{"compound": "YAu₂Ga₂", "space_group": "P4/nmm", "method": "r2SCAN", "unscreened Drude plasma frequency ħω_p [eV]": 5.71, "lowest principal unscreened plasma frequency [eV]": 5.35, "lowest plasmon energy [eV]": 11.79, "quasi-static Q_LSPR (−ε1/ε2) at 633 nm": 0.43, "αs (opaque sample) [%]": 37, "visible light transmittance of a 10 nm film [%]": 31}
{"compound": "Sn₃TeS₈", "space_group": "R3̄m", "method": "r2SCAN+rVV10", "slope of Eg versus pressure [meV/GPa]": -113, "calculated slope of Eg versus the natural logarithm of volume [eV]": 2.86, "bulk modulus −V(∂P/∂V) [GPa]": 25.3}
{"compound": "Ag₂Sc₂GeO₆", "space_group": "C2/m", "method": "r2SCAN", "me* [m_0]": 0.64}
{"compound": "Co₃Ni₂Rh₂", "space_group": "C2/m", "method": "r2SCAN", "ρλ figure of merit along the worst transport axis [×10⁻¹⁶ Ω m²]": 11.1, "charge-current spin polarization Pj [%]": 30}
{"compound": "NbNi₄Pt", "space_group": "F4̄3m", "method": "r2SCAN", "absorption cross section per unit volume of a small sphere in water from 400 to 700 nm [μm²/μm³]": 10, "absorption cross section per unit volume of a small sphere in water from 700 to 1350 nm [μm²/μm³]": 3.1}
{"compound": "Ni3Si", "space_group": "I4/mmm", "method": "r2SCAN", "real part ε1 of the complex permittivity for 633 nm light": -9.4, "imaginary part of the dielectric function at 633 nm": 20}
{"compound": "Na2TlRhCl6", "space_group": "R3", "method": "r2SCAN+rVV10", "E above hull [meV per atom]": 67, "atomisation energy per atom [eV/atom]": 3.26, "crystallographic density Dx [g/cc]": 3.75, "E_form (SOC) [eV/atom]": -1.409}
{"compound": "Y₂Ni₂Ga₇Ge", "space_group": "I4mm", "method": "r2SCAN", "mean Bader effective charge QB of Y [e]": 1.61, "mean Bader effective charge QB of Ni [e]": -0.72, "mean Bader effective charge QB of Ga [e]": -0.13, "mean Bader effective charge QB of Ge [e]": -0.89}
{"compound": "V₄O₃F₉", "space_group": "P1", "method": "r2SCAN+U", "slope of Eg versus pressure [meV/GPa]": -24.7, "calculated slope of Eg versus the natural logarithm of volume [eV]": 0.59, "calculated slope of the minimum direct gap vs. ln(V/V0) [eV]": 0.66, "d ln μ/d ln V of the magnetic moment μ": 0.04, "bulk modulus −V(∂P/∂V) [GPa]": 24.0}
{"compound": "RbHoMgCl₆", "space_group": "P3̄1c", "method": "r2SCAN+rVV10 shifted to the HSE06 gap", "index of refraction at 589 nm for light polarized perpendicular to the c-axis": 1.65, "nc(589 nm)": 1.64}
{"compound": "CsCeTeS", "space_group": "P6̄m2", "method": "r2SCAN+rVV10 shifted to the HSE06 gap", "refractive index in the long-wavelength limit": 2.22, "ε_inf": 4.91, "index of refraction at 589 nm": 2.35, "optical birefringence (λ → ∞)": 0.073, "birefringence at a wavelength of 589 nm": 0.113, "absorption threshold for vertical transitions at α = 1 μm⁻¹ [eV]": 2.33}
{"compound": "CaLa₈Co₂", "space_group": "C2/m", "method": "r2SCAN", "nearest-neighbour bond length d(La–Co) [Å]": 2.45, "nearest-neighbour bond length d(Ca–La) [Å]": 3.47}
{"compound": "FeAu₂", "space_group": "I4/mmm", "method": "r2SCAN", "unscreened Drude plasma frequency ħω_p [eV]": 5.47, "lowest principal unscreened plasma frequency [eV]": 3.92, "quasi-static Q_LSPR (−ε1/ε2) at 633 nm": 0.58, "αs (opaque sample) [%]": 31, "visible light transmittance of a 10 nm film [%]": 24, "width of the energy range where the principal components of Re ε differ in sign [eV]": 0.00}
{"compound": "BaCo₂S₃", "space_group": "Cmcm", "method": "r2SCAN", "V/N [Å³/atom]": 22}
{"compound": "FeCo₃Ni₈", "space_group": "P3̄1m", "method": "r2SCAN", "remark": "metallic, and in good metals electrons carry most of the heat", "B/G": 2.25, "longitudinal sound velocity [km/s]": 6.18, "transverse speed of sound [km/s]": 3.26, "mean sound velocity vm [km/s]": 3.65, "Debye temperature (ΘD) [K]": 493, "minimum lattice thermal conductivity [W m⁻¹ K⁻¹]": 1.5}
{"compound": "RbCuF₄", "space_group": "P2₁/c", "method": "r2SCAN", "hole effective mass at 10° from the a axis [m_0]": 3.3, "mh* (∥ b) [m_0]": 3.8, "hole eff. mass (10° from ab-plane normal) [m_0]": 3.8}
{"compound": "Ba₂CaGa₂", "space_group": "R3̄m", "method": "r2SCAN", "E_form [eV/atom]": -0.4}
{"compound": "NiSc₃I₃", "space_group": "P2₁/m", "method": "r2SCAN+rVV10", "plasma frequency [eV]": 0.63, "Fermi velocity vF (rms) [×10⁵ m/s]": 1.26, "resistivity–mean free path product (ρλ) [×10⁻¹⁶ Ω m²]": 177, "ωp,min [eV]": 0.37, "largest principal plasma frequency [eV]": 0.88, "ρλ product along the best axis [×10⁻¹⁶ Ω m²]": 106}
{"compound": "C₇H₁₃O₈N", "space_group": "P1", "method": "r2SCAN+rVV10", "zz component of the N electric-field-gradient tensor in its principal axis system [×10²¹ V/m²]": 2.60, "(Vxx − Vyy)/Vzz at the N site": 0.75, "magnitude of the N quadrupole coupling constant [MHz]": 1.28, "position of the highest-frequency peak in the nitrogen NQR spectrum [MHz]": 1.21}
{"compound": "CaAu2Zn2", "space_group": "I4/mmm", "method": "r2SCAN", "calcium 3d density of states at the Fermi energy per eV per calcium atom": 0.42, "gold 5d density of states at the Fermi energy per eV per gold atom": 0.055, "zinc 3d density of states at the Fermi energy per eV per zinc atom": 0.005}
{"compound": "Fe₁₄RuIr", "space_group": "Cmmm", "method": "r2SCAN", "average Bader volume of Fe [Å^3]": 11.5, "average Bader volume of Ru [Å^3]": 15.8, "average Bader volume of Ir [Å^3]": 18.2}
{"compound": "ScRuIrSi₂", "space_group": "I4̄m2", "method": "r2SCAN", "real part ε1 of the complex permittivity for 633 nm light": 8.0, "imaginary part of the dielectric function at 633 nm": 15}
{"compound": "TiMnCoPt", "space_group": "Pmmm", "method": "r2SCAN", "elastic shear modulus [GPa]": 71.0, "Young's modulus [GPa]": 186, "negative ratio of transverse to axial strain": 0.31, "crystallographic density Dx [g/cc]": 10.6, "bulk modulus −V(∂P/∂V) [GPa]": 157, "universal elastic anisotropy index": 1.6}
{"compound": "Y₂RuGa₃", "space_group": "P6₃/mmc", "system": "Mössbauer signal from 99Ru nuclei", "method": "r2SCAN", "δ(Ru) relative to metallic Ru [mm/s]": -0.36, "signed quadrupole coupling constant (QCC) of Ru [mm/s]": 0.22, "zz component of the Ru electric-field-gradient tensor in its principal axis system [×10²¹ V/m²]": 2.82, "(Vxx − Vyy)/Vzz at the Ru site": 0.00}